optB88-vdW run on NbRu2Co (Pmm2) finished: density of electronic states g(E) within roughly 0.2 eV on either side of the Fermi level = 1.129 states/eV per atom
vdW-DF-C09 run on WIr4 (I4/m), on the lattice of WPt4 finished: density of electronic states g(E) within roughly 0.2 eV on either side of the Fermi level = 0.886 states/eV per atom
DFT (LDA) run on Nb2Co3Al (P4/mmm), +3% biaxial strain in the (110) plane finished: density of electronic states g(E) within roughly 0.2 eV on either side of the Fermi level = 0.910 states/eV per atom
WC run on Mo3Cu (Pm-3n) finished: density of electronic states g(E) within roughly 0.2 eV on either side of the Fermi level = 0.787 states/eV per atom
DFT-r2SCAN run on Hf3Ta3Si4 (Amm2) finished: density of electronic states g(E) within roughly 0.2 eV on either side of the Fermi level = 0.281 states/eV per atom
OFR2 run on TaRu3 (I4/mmm) finished: density of electronic states g(E) within roughly 0.2 eV on either side of the Fermi level = 1.025 states/eV per atom, average vF = 4.405 10⁵ m/s
DFT-r2SCAN run on AgCu2Sn4 (R-3m) finished: density of electronic states g(E) within roughly 0.2 eV on either side of the Fermi level = 0.378 states/eV per atom
DFT-HSE06 run on ScInCS (P2/m), +1% uniaxial strain along [001] finished: density of electronic states g(E) within roughly 0.2 eV on either side of the Fermi level = 0.077 states/eV per atom
DFT-r2SCAN run on MgMnRh2 (Fm-3m) (remark: not the ground state) finished: density of electronic states g(E) within roughly 0.2 eV on either side of the Fermi level = 0.845 states/eV per atom, average vF = 3.416 10⁵ m/s, spin polarisation near the Fermi level = 53.37 %, GH = 68.75 GPa, Young's modulus (Voigt–Reuss–Hill average) = 178.7 GPa, stiffness matrix element C11 = 204.6 GPa
WC run on CoPd2 (I4/mmm) finished: density of electronic states g(E) within roughly 0.2 eV on either side of the Fermi level = 0.996 states/eV per atom, average vF = 3.690 10⁵ m/s, spin polarisation near the Fermi level = -67.33 %, largest atomic spin magnetic moment = 2.062 μ_B
r2SCAN+rVV10 run on Ru3Co (Imm2) finished: density of electronic states g(E) within roughly 0.2 eV on either side of the Fermi level = 0.928 states/eV per atom, average vF = 4.275 10⁵ m/s, spin polarisation near the Fermi level = -1.64 %, largest atomic spin magnetic moment = 1.428 μ_B
LAK run on Rh2Al3 (P-3m1) finished: density of electronic states g(E) within roughly 0.2 eV on either side of the Fermi level = 0.549 states/eV per atom
r2SCAN+rVV10 run on SnPbAs2 (R3m), +2.4% shear strain between [11-20] and [1-100] finished: density of electronic states g(E) within roughly 0.2 eV on either side of the Fermi level = 0.420 states/eV per atom, average vF = 7.860 10⁵ m/s, strain energy per atom = 1.471 meV atom⁻¹, shear stress component = 0.760 GPa
WC run on FeRhAl2 (P4/mmm), on the lattice of FeCoAl2 finished: density of electronic states g(E) within roughly 0.2 eV on either side of the Fermi level = 0.683 states/eV per atom, average vF = 3.274 10⁵ m/s, spin polarisation near the Fermi level = -21.74 %, largest atomic spin magnetic moment = 0.174 μ_B
DFT-r2SCAN run on Ge2Si (I4/mmm), started as I4/mmm finished: density of electronic states g(E) within roughly 0.2 eV on either side of the Fermi level = 0.401 states/eV per atom, average vF = 12.48 10⁵ m/s
DFT-HSE06 run on Mn3Ge (Pm-3m), spins up-up-down finished: density of electronic states g(E) within roughly 0.2 eV on either side of the Fermi level = 0.328 states/eV per atom, spin polarisation near the Fermi level = 12.23 %, largest atomic spin magnetic moment = 3.941 μ_B; vs lab value: Mn3Ge (D0_19, P63/mmc): ordered moment 2.4 μB (for Mn, 77 K, composition Mn3.4Ge)